Calculated properties

r2SCAN gives triclinic Ti₅Ta₂Nb₂ (space group P1̄) a mean Bader atomic volume of titanium of 14.0 Å^3, a mean Bader atomic volume of tantalum of 23.1 Å^3 and a mean Bader atomic volume of niobium of 21.1 Å^3.